MoNbN2 in #164
functional: PET-OMAD-S (machine-learned potential)
K0: 330 GPa